{"compound": "interstitial C at the coincidence interface of C54 TiSi2(001) with Ru(0001)", "system": "one solute atom per 0.79 nm², matched at 1:3 surface cells, rotated by 29.9°, Ru strained by 2% and 1.4%, with a the shortest axis and c the longest", "method": "RPBE", "remark": "not checked against measurements; an idealized interface, with no sites tried inside the Ru", "minimum segregation energy over all sites, referenced to an interstitial site in bulk TiSi2 (negative = attractive) [eV]": -0.66}
{"compound": "O interstitial at the (113) twin boundary of C54-type TiSi2", "system": "one solute atom per 0.72 nm², with a the shortest axis and c the longest", "method": "RPBE", "remark": "not checked against measurements", "minimum segregation energy over all sites, referenced to an interstitial site in bulk TiSi2 (negative = attractive) [eV]": -1.96}
{"compound": "interstitial F at the coincidence interface of C54 TiSi2(001) with two sheets of graphene", "system": "most stable interstitial site, one solute atom per 0.59 nm², matched at 1:4 surface cells, rotated by 0.1°, graphene strained by -2.8% and -3.4%, with a the shortest axis and c the longest", "method": "r2SCAN+rVV10", "remark": "not checked against measurements; an idealized interface, with no sites tried inside the graphene", "energy change on segregation from an interstitial site in bulk TiSi2 (negative if energetically favourable) [eV]": -3.63}
{"compound": "interstitial O at the coincidence interface of C54 TiSi2(001) with bcc Ta(110)", "system": "one solute atom per 1.18 nm², matched at 6:15 surface cells, rotated by 10.7°, Ta strained by 1.6% and 0.2%, with a the shortest axis and c the longest", "method": "DFT-PBEsol", "remark": "not checked against measurements; an idealized interface, with no sites tried inside the Ta", "minimum segregation energy over all sites, referenced to an interstitial site in bulk TiSi2 (negative = attractive) [eV]": -2.69}
{"compound": "interstitial N at the metastable form of the coincidence interface of C54 TiSi2(001) with N-terminated wurtzite AlN(000-1)", "system": "one solute atom per 0.79 nm², matched at 4:9 surface cells, rotated by 0.1°, AlN strained by 2.5% and 1.9%, with a the shortest axis and c the longest", "method": "RPBE", "remark": "not checked against measurements; an idealized interface, with no sites tried inside the AlN; the clean interface may be only metastable", "minimum segregation energy over all sites, referenced to an interstitial site in bulk TiSi2 (negative = attractive) [eV]": -2.42}
{"compound": "interstitial B atom at the TiN(111)/C54-TiSi2(001) coincidence interface with Ti termination on the TiN side", "system": "one solute atom per 1.38 nm², matched at 7:19 surface cells, rotated by 4.2°, TiN strained by -3.1% and -3.6%, with a the shortest axis and c the longest", "method": "DFT-r2SCAN", "remark": "not checked against measurements; an idealized interface, with no sites tried inside the TiN; may not be fully relaxed; the host has moments that may be an artifact; the interface was relaxed in a higher electronic state", "minimum segregation energy over all sites, referenced to an interstitial site in bulk TiSi2 (negative = attractive) [eV]": -1.21}
{"compound": "interstitial C at the coherent interface of C54 TiSi2(001) with O-terminated α-quartz SiO2(0001)", "system": "one solute atom per 0.59 nm², matched at 1:1 surface cells, rotated by 0.1°, SiO2 strained by -2.9% and -3.4%, with a the shortest axis and c the longest", "method": "DFT-PBEsol", "remark": "not checked against measurements; an idealized interface, with no sites tried inside the SiO2", "minimum segregation energy over all sites, referenced to an interstitial site in bulk TiSi2 (negative = attractive) [eV]": -1.71}
{"compound": "interstitial F at the coincidence interface of C54 TiSi2(001) with Ta-terminated WC-type TaN(0001)", "system": "one solute atom per 1.38 nm², matched at 7:19 surface cells, rotated by 4.2°, TaN strained by -1.2% and -1.8%, with a the shortest axis and c the longest", "method": "RPBE", "remark": "not checked against measurements; an idealized interface, with no sites tried inside the TaN", "minimum segregation energy over all sites, referenced to an interstitial site in bulk TiSi2 (negative = attractive) [eV]": -2.61}
{"compound": "interstitial B at the coincidence interface of C54 TiSi2(001) with Si-terminated 3C-SiC(111)", "system": "most stable interstitial site, one solute atom per 0.59 nm², matched at 3:7 surface cells, rotated by 10.7°, SiC strained by 1.6% and 1%, with a the shortest axis and c the longest", "method": "DFT-r2SCAN", "remark": "not checked against measurements; an idealized interface, with no sites tried inside the SiC", "energy change on segregation from an interstitial site in bulk TiSi2 (negative if energetically favourable) [eV]": -0.30}